Calculated properties

freestanding Hf<sub>0.5</sub>Zr<sub>0.5</sub>O<sub>2</sub> membrane with (101) faces and 3 cation layers, derived from the tetragonal P42/nmc polymorph, indexed on a 3.6 × 3.6 × 5.2 Å cell, Hf and Zr in alternate planes, with 4 × (O replaced by 2 F) on each face per 45 Å² cell by r2SCAN+rVV10 (remark: not checked against measurements; the film left that phase as it relaxed, and what it became depends on the search; the phase may yet survive in DFT) -> mean cation–O bond length for 3-coordinate O on the lower-vacuum-level side 2.09 Å, average Bader charge of O bonded to 3 cations at the surface with the lower vacuum level -1.30 e, mean cation–O bond length for 4-coordinate O on the lower-vacuum-level side 2.25 Å, average Bader charge of O bonded to 4 cations at the surface with the lower vacuum level -1.30 e
polar orthorhombic (Pca21) HfO2 with Mo on 12.5% of the cation sites and compensating vacancies on 6.25% of the cation sites, stress-free, one quasi-random Hf26Mo4O64 cell, uniform polarization reversal through the tetragonal structure by r2SCAN+rVV10 (remark: the tetragonal structure is distorted) -> volume per cation site (TS) 33.23 Å3, computed VBM–CBM gap (at the transition state) 2.09 eV